DFT results

According to r2SCAN+rVV10, the band of the symmetric Si-C stretch of CH3 bonded to Si (mixed with the symmetric Si-O stretch of O bonded to two Si; one mode per cell) at the reacting site after the step O-H* + SiMe3(NMe2) → O-SiMe3* + HNMe2 on α-quartz SiO2(0001) with 9.7 geminal silanols per nm² (1.4 nm² cell) (remark: not checked against measurements; the product may have lower forms; less sure, as it couples to atoms that were held) has an infrared intensity (per cell, field normal to the surface) of 1.8 km/mol.